Calculated properties

At the PBE level, ordered KBa₁.₅Sr₁.₅ [R3m, No. 160] shows a density of states N(E) averaged over approximately E_F ± 0.4 eV of 1.443 states/eV per atom.